Calculated properties

MoC (molybdenum monocarbide) in P-6m2, no. 187, molybdenum-site hafnium by r2SCAN meta-GGA → net Bader charge of hafnium 1.87 e, Hf site moment, m(Hf) 0 Bohr magnetons, defect relaxation volume 4.6 Å³, closest Hf-C contact 2.27 Å, closest Hf-Mo contact 2.83 Å
the aqueous cleavage of the Hf-O bond of Hf(OSiH3)2(OH)-OSiH3 (a cluster model of a silicate of Hf) by H3PO4, 3 further explicit waters, etchant at 1 mol/L, a path on which the metal first binds the new group by LC-ωPBE-D3(BJ)/SMD//B3LYP-D4 (remark: this method missed its lab check; the change with temperature is unreliable; the metal has fewer neighbors than in many solids, so may react far more easily than its film; the metal may hold too few waters; ωB97M-V's barriers on metals are below measured ones; forms with a further bridge, which can be much lower, were left out) → log₁₀(k_TST/s⁻¹) per bond (80 °C, [etchant] = 1 M) 4.0, log₁₀(k_TST/s⁻¹) per bond (160 °C, [etchant] = 1 M) 5.6
c-silicon, fluorine–antimony defect pair (F_{i}–Sb_{Si}), net magnetization 0 μB (q = +2), 1 μB (q = +1) by DD-r2SCAN (remark: one charge is never the lowest (negative U); the pair isn't bound at some charges; from an extrapolated curve; such values missed their lab check) → energy released on relaxing charge state +1 from the equilibrium geometry of charge state +2 to its own 0.09 eV, dimensionless Huang–Rhys coupling constant S for the defect relaxing in charge state +1 from its charge +2 geometry 5.8
fluorinated (-111) facet of m-ZrO2 carrying 18.0 F per square nanometre, ligand transfer F* + HCOOH → HCOO* + HF, which hands HCOO to a top Zr atom (originally bonded to 5 F and 3 O), surface unit cell of 1.33 nm² by rev-vdW-DF2//r2SCAN+rVV10 (remark: r2SCAN+rVV10 missed its lab check on barriers; the starting site has a lower form; the surface is metastable, as it has a lower form) → ΔE‡ relative to the adsorbed state 0.83 eV, ΔE_TS (relative to the separated reactants) -0.19 eV, energy barrier of the back reaction from the adsorbed products 0.00 eV
a-InGaO (In:Ga = 3:1), O atom (bonded to 2 In and 2 Ga at 1.94 to 2.36 Å), no defects, quench #8 by r2SCAN meta-GGA (remark: such values missed their lab check; a learned potential made the glass) → ¹⁷O quadrupolar coupling constant C_Q -4.12 MHz, EFG asymmetry parameter η 0.64
wurtzite AlN in P63mc, Mg on Al's site next to Zn on Al's site, charge +1, spin 3/2, about C1 symmetry, nucleus: Al with 4 N at 1.87 to 1.91 Å, 1.91 Å from the atom with the most spin by HSE06 hybrid DFT (remark: the ground state is unsure) → aluminum-27 nuclear quadrupole coupling eQV_zz/h 5.43 MHz, EFG asymmetry parameter η 0.29, net unpaired spin inside the atomic Voronoi polyhedron -0.003 electrons, s-orbital spin population in the atom's PAW sphere -0.003 electrons, l = 1 component of the spin population in the atom's PAW sphere -0.004 electrons, d-orbital spin population in the atom's PAW sphere 0.004 electrons
MgZnO2:Sb (Pmc2₁, No. 26) with Sb substituting for 3.12% of the Mg (6.6×10²⁰ cm⁻³), non-SOC calculation, ordered alloy host at its undoped r2SCAN lattice constants, periodic neutral impurity array by LAK on r2SCAN geometries (remark: not checked against measurements) → Fermi energy measured from the bottom of the conduction band for rigid filling of the undoped host bands with as many electrons 0.740 eV, electronic density of states at E_F from the undoped band structure, rigidly filled with the same number of conduction electrons 1.6e+21 per eV per cm³
monoclinic HfO2(001)/amorphous SiO2 stack, Si atom (bonded to 3 O at 1.62 to 1.68 Å and 1 Si at 2.60 Å; 1.4 Å from the defect's centre; 3.2 Å into the amorphous SiO2 from the interface) at an O vacancy (charge 0; 3.4 Å into the amorphous SiO2 from the interface) in a stack by HSE06 hybrid DFT (remark: one small model of the interface) → ground-state intrinsic atomic orbital (IAO) charge on the silicon atom 1.40 e
SiH2F2* → SiH2F* + F* on the Ni/Si-terminated NiSi(010) surface (lattice parameters b < a < c) by rev-vdW-DF2 (remark: not checked against measurements; a bond is so stretched that an adsorbate may be little more than its pieces) → reaction energy with each species adsorbed separately -0.44 eV
subsurface N_i in Cu(110), most stable subsurface site within 2.15 Å of the surface, 1.8 N per nm² by BEEF-vdW on rescaled rev-vdW-DF2 geometries (remark: the same calculation in rev-vdW-DF2 missed its lab check on pure metals; a host atom moved far off its site) → ΔE_abs for NH3(g) → N(abs) + 3/2 H2(g) (negative if exothermic) 2.58 eV, E − E(N on surface) 0.54 eV
α-quartz SiO2 in P3221, B on Si's site next to Hf on Si's site, charge 0, spin 1/2, about C1 symmetry, nucleus: B with 4 O at 1.40 to 1.49 Å, part of the defect, 1.48 Å from the atom with the most spin by r2SCAN on HSE06 geometries → nuclear quadrupole coupling constant of ¹¹B 1.10 MHz, net unpaired spin inside the atomic Voronoi polyhedron -0.015 electrons
gaseous Mo(CO)5(PF3), name: pentacarbonyl(trifluorophosphine)molybdenum by binary-encounter-Bethe (BEB) theory on G0W0 levels//ωB97X-D3(BJ) (remark: not checked against measurements) → total cross section for ionization by electron impact at 70 eV 25.6 Å², total cross section for ionization by electron impact at 100 eV 26.2 Å², total cross section for ionization by electron impact at 200 eV 22.5 Å², total cross section for ionization by electron impact at 500 eV 14.1 Å², total cross section for ionization by electron impact at 1000 eV 8.77 Å²
originally adsorbate-free amorphous Al2O3 following an uptake of 9.9 HBr per nm², surface unit cell of 1.11 nm² by r2SCAN+rVV10 (remark: a rebuilt layer, which a real surface needn't reach; from a provisional projection; one patch of a glass that a learned potential made) → initial mean ICOHP of intact Al–O backbonds, surface Al later bonded to 1 added Br -6.05 eV, final-state average ICOHP of the unbroken back bonds to O of surface Al atoms having 1 added Br neighbours -5.43 eV
amorphous InGaZnO4 (cooled at 3 K/ps), O atom (bonded to 2 In and 1 Ga; 3.84 Å from the defect) at interstitial H (charge -1; as a hydroxyl; nearest metals Zn at 2.5 Å, In at 2.6 Å, In at 2.7 Å, In at 2.7 Å and In at 2.7 Å) by r2SCAN meta-GGA (remark: such values missed their lab check; a learned potential made the glass; metals trap two of the electrons, and in HSE06 such forms are almost never as stable as charge +1; includes a lasting rearrangement of the glass) → ¹⁷O quadrupolar coupling constant C_Q 5.35 MHz, EFG asymmetry parameter η 0.09
an O vacancy near the interface of nitrided SiO2 on the polar faces of 4H-SiC, 5.6 Å into the amorphous SiO2 from interface 1, the Si face, (0001), of 4H-SiC against nitrided SiO2, total charge 0, reaction: Si-Si + HF → Si-F + H-Si by HSE06 hybrid DFT (remark: one path at one site in one model; an end point may not be fully relaxed; may include a change elsewhere in the stack; more than one step, with one saddle converged; not checked against measurements) → E_TS − E(site⁰) − E(HF, gas) 1.38 eV
an O vacancy near the interface of SiO2 on Si(001), 5.3 Å into the amorphous SiO2 from interface 1 by HISS (remark: one site in one model; shallow levels aren't counted) → stable charge state throughout the Si band gap 0.00 e
Cu(111)/bcc Ta(110) CSL heterointerface containing Se, 0.78 nm² of interface per solute atom, supercell with 14:10 surface cells, rotation angle 10.2°, in-plane strains in Ta of 3.1% and -2.7% by DFT (PBEsol) (remark: the same calculation in r2SCAN missed its lab check; an idealized interface, with no sites tried inside the Ta; the conductor would break within itself first) → effect of solute on work of separation, per solute atom, Rice-Wang (positive = cohesion-enhancing, negative = embrittling), Cu-side fracture surface carrying the solute -1.27 eV
HfZrO4 in Pc, Y on Zr's site next to a vacancy of O, polar orthorhombic phase, Hf and Zr in alternate (001) planes, charge 0, spin 1/2, on the O site with 1 Hf and 2 Zr at a mean 2.11 Å, about C1 symmetry, nucleus: Zr with 6 O at 2.01 to 2.25 Å, 3.59 Å from the atom with the most spin by HSE06 hybrid DFT (remark: the isotropic part is numerically unsure by about 3 MHz; the isotropic part lacks core polarization) → ⁹¹Zr principal hyperfine coupling constant of smallest magnitude -28.0 MHz, intermediate-magnitude principal value of the ⁹¹Zr hyperfine tensor -31.2 MHz, largest-magnitude principal value of the ⁹¹Zr hyperfine tensor -61.1 MHz
Al adatom on graphene, biaxial tensile strain ε = 1.5%, single-adatom limit by r2SCAN+rVV10 (remark: this method missed its lab check on barriers) → lowest hopping diffusion barrier 0.102 eV
surface reaction CHCCHCHCHCC* + O* ⟶ CCCHCHCHCC* + OH* on the Rh(100) slab by rev-vdW-DF2 (remark: this method missed its lab check) → barrier height from the separately adsorbed reactants 1.32 eV
aqueous conversion of [Mn(H3SiO4)(OH)(H2O)4] (octahedral, sextet, ligand bound by 1 O, protonated at O ×3) to [Mn(H3SiO4)(OH)(H2O)2] (tetrahedral, sextet, ligand bound by 1 O, protonated at O ×3), balanced by liquid water; ligand, in any protonation state: silicate by PBE0-D3(BJ)/SMD//B3LYP-D4 with no outer waters (remark: not checked against measurements) → standard ΔG at 25 °C 6.0 kJ/mol
reaction Ru(C6H6)(chd)* → Ru(cyclo[CH2CHCHCHCHCH])(C6H6)* + H* on Ru(10-15) precovered with 5.9 CO per nm², 1.69 nm² cell, chd: 1,3-cyclohexadiene by RPBE//rev-vdW-DF2 (remark: any barrier to entering the layer is left out) → apparent activation barrier, referenced to the gas-phase reactant 0.92 eV
(Ca, Ti)-codoped w-Al0.67Sc0.33N with Ca on 4.17% and Ti on 4.17% of cation sites, fully relaxed, one Al28Sc16Ti2Ca2N48 SQS, uniform switching through the layered hexagonal (P6_3/mmc) structure by DFT (PBEsol) (remark: not checked against measurements) → reaction energy of polarization switching, E_final − E_initial, without dopant rearrangement 13.1 meV per formula unit, spontaneous polarization P_s (half the switched charge along c) 103.6 μC cm⁻²
gaseous VH(NHMe)3, name: hydridotris(methylamido)vanadium by PBE0-D3(BJ)//ωB97X-D3(BJ) (remark: not checked against measurements) → vertical ionization potential 7.08 eV, first adiabatic ionization energy 6.40 eV, EA_ad 0.81 eV, E(neutral) − E(anion) at the anion's equilibrium geometry 1.38 eV
bare Si0.5Ge0.5(100)-p(2×2) with asymmetric dimers, recoil ejection of Si from the surface, out-of-plane outward kick to Si, surface bonds 2 Si-Si and 1 Si-Ge, 0.94 Å below the highest atom, 1.22 nm² cell, T 0 K by PBEsol on r2SCAN geometries (remark: not checked against measurements) → unrelaxed binding energy of Si (cost of removal as a neutral atom, all atoms fixed) 6.57 eV
metathesis reaction PtHF5 + BH3 → PtH2F4 + BH2F in the gas phase by ωB97M-V//ωB97X-D3(BJ) (remark: not checked against measurements; a species has a lower, rearranged form; strong spin-orbit coupling is left out) → reaction enthalpy ΔH_r (298 K) -640.9 kJ/mol, ΔG of reaction at 100 °C and 1 bar -646.3 kJ/mol, ΔG of reaction at 200 °C and 1 bar -647.6 kJ/mol, ΔG of reaction at 300 °C and 1 bar -648.7 kJ/mol, ΔG of reaction at 400 °C and 1 bar -649.8 kJ/mol
Cl-terminated Ge(111) (one Cl per surface Ge atom), etch step F(g) → F (on the site's own Ge), with none of the surface's bonds parted (the first reaction of F• near the Ge-Ge back bond of (*Ge)3GeCl), 1.25 nm² supercell by RPBE//r2SCAN+rVV10 (remark: not checked against measurements; a state is metallic, and so sensitive to the k-mesh) → ΔE_rxn from isolated reactants to product -2.27 eV
OH-terminated m-HfO2(001) (7.6 bridging OH nm⁻²), F atom (bonded to Xe) of intact adsorbed XeF2, areal coverage of 0.95 per square nanometer by PBEsol ΔSCF on r2SCAN+rVV10 geometries (remark: its lab check passed, but had no case like this; at best metastable, as a reacted form is lower; less sure, as electrons probably drifted into a level that the hole pulls down) → F 1s binding energy (referenced to the vacuum level of the adsorbate-free surface, calibrated to one measured line) 690.19 eV
reaction Al(N(CH3)2)3* → Al(N(CH3)2)2* + N(CH3)2* on Al/Ni-terminated NiAl(110) precovered with 1.2 iPr-dad per nm², 1.64 nm² cell, iPr-dad: 1,4-diisopropyl-1,4-diazabutadiene by rev-vdW-DF2 → r(Al···N) of the scissile bond in the transition structure 3.18 Å, magnitude of the imaginary frequency at the transition state in the rigid-slab approximation 83 cm⁻¹, net Bader charge on the adsorbate in the activated complex -0.41 e, ZPE correction to the forward barrier -0.03 eV
F-43m phase of AlSb with O-for-Sb substitution at 6.25% of the Sb positions (doping level 1.1×10²¹ cm⁻³), dopants neutral and periodically arranged, cell fixed at undoped r2SCAN+rVV10, Wyckoff site symmetry 3m, no SOC by TASK on r2SCAN geometries (remark: not checked against measurements) → valence-band shift ΔE_v relative to the undoped crystal, aligned at the host cores -0.031 eV, retained spectral weight at the valence band maximum (VBM) 65 %, projection of the VBM state onto O 0.9 %, valence-band-edge spin splitting ΔE_v (minority − majority) -0.037 eV, host-core-aligned shift of the conduction band minimum (CBM) with doping -0.005 eV, spectral weight retained by the conduction band edge 68 %
rhombohedral LAO in R-3c, no. 167, vacancy–nitrogen defect pair (V_{Al}–N_{O}), charge +2, C1 symmetry, atom: the defect's N, with 2 O and 3 La as neighbours by r2SCAN meta-GGA → Einstein wavenumber ν̃_E in the stiffest direction with the remaining atoms held fixed 974 cm⁻¹, middle principal Einstein frequency of the atom with the rest of the lattice held fixed 952 cm⁻¹, lowest vibrational wavenumber from the single-atom partial Hessian (all other atoms frozen) 393 cm⁻¹
an O vacancy near the interface of amorphous SiO2 on β-Ga2O3(-201), 3.0 Å into the amorphous SiO2 from interface 1, at a site bonded to 2 Si by HSE06 hybrid DFT (remark: one site in one model; this method missed its lab check) → isotropic Si-29 hyperfine coupling constant of the atom with the largest spin density, charge state +1 -461.0 MHz